| Formula | Symmetry | Functional | Mean atomic volume [Å^3/atom] |
|---|---|---|---|
| Ti-Ir-Co compound Ti6IrCo | #139 | MACE-MPA-0 (machine-learned potential) | 15.6 |
| PbCd2SeTe2 | #156 | SevenNet-0 (machine-learned potential) | 37.1 |